Q: What does r2SCAN+rVV10 give for the 180° domain wall on (010) in polar orthorhombic (Pca21) HfO2 (with the tetragonal pattern reversed and the polar layers in register, which is locally Pbca, strained across the polar axis by 0% along a and -1.5% along b)?
A: The mean Hf bond length in the bulk-like region of a domain is 2.137 Å, the ⟨d(Hf)⟩ at the DW is 2.135 Å and the mean Hf bond length at the transition state for domain-wall motion is 2.125 Å.